Calculated properties

At the r2SCAN+U level, rhodium orthovanadate (space group Cm, no. 8) (non-spin-polarized) shows a ΔHf of -1.77 eV/atom.
According to DFT-r2SCAN, IrMgPm (space group P21/m, no. 11) has a ΔHf of -0.67 eV/atom.
According to r2SCAN+rVV10, MgTe8 (space group P1, no. 1) has a ΔHf of -0.15 eV/atom.
According to DFT-r2SCAN, GaAlGeSiAs2 (space group P3m1) has a ΔHf of -0.33 eV/atom.
According to DFT-r2SCAN, Rh3Ho2Ge (space group R-3m, no. 166) has a ΔHf of -0.98 eV/atom.
At the DFT (LDA) level, Pd3S (space group Cmcm, no. 63) shows a ΔHf of -0.28 eV/atom.
According to DFT-HSE06, SnPbZn2Cs4 (space group Pmmn, no. 59) has a ΔHf of -0.17 eV/atom.
According to DFT-r2SCAN, Ir2La6O (space group P21/c, no. 14) has a ΔHf of -1.13 eV/atom.
According to r2SCAN+U, VTiPb2O6 (space group Pmm2, no. 25) has a ΔHf of -2.31 eV/atom.
At the DFT-r2SCAN level, orthorhombic LaGaO3 (space group Pnma) shows a ΔHf of -2.97 eV/atom.
At the r2SCAN+rVV10 level, Li3Ti5Co3Ni2Ge5 (space group C2) shows a ΔHf of -0.60 eV/atom.
According to DFT-HSE06, wurtzite gallium(III) antimonide (space group P63mc, no. 186) has a ΔHf of -0.24 eV/atom. Experimentally, GaSb (F-43m) has a formation enthalpy of -41.8 kJ/mol, or -0.217 eV/atom (298 K).
According to r2SCAN+rVV10, ordered PtGe0.75Si0.25Te (space group R3, no. 146) has a ΔHf of -0.49 eV/atom.
At the DFT-r2SCAN level, TiCdAg2Te4 (space group I-42m, no. 121) shows a ΔHf of -0.41 eV/atom.
According to r2SCAN+D4, MoZrHfTe2 (space group I4mm, no. 107) has a ΔHf of -0.65 eV/atom.
At the r2SCAN+U level, Mo3Fe2O8 (space group P63mc, no. 186) shows a ΔHf of -1.78 eV/atom.